Compound	Case	Theory	Remark	Result
reaction HiPr-amd* → iPr-amd* + H* on Si-terminated NiSi2(111)	HiPr-amd: N,N'-diisopropylacetamidine, iPr-amd: N,N'-diisopropylacetamidinate	RPBE//rev-vdW-DF2	not checked against measurements	reaction energy relative to isolated adsorbed species, without coadsorbate interactions 0.00 eV
GaEt3 adsorbed on bare Ir(111)	coverage 0.98 per nm², reacted: split into GaC2H5 (on Ir) and 2 × C2H5 (on Ir), 2 Ga-C bonds opened	rev-vdW-DF2	the same calculation in r2SCAN+rVV10 missed its lab check	adsorption energy with surface reaction, referenced to the gas-phase molecule (exothermic negative) -3.39 eV